Calculated properties

crystal; symmetry; method; rms displacement of Se along the a axis at 298 K [Å]; rms vibrational amplitude of Se in the b direction at 298 K [Å]; Se c-axis RMS displacement at 298 K [Å]
Ba6Te5Se; C2/m; r2SCAN+rVV10; 0.118; 0.118; 0.118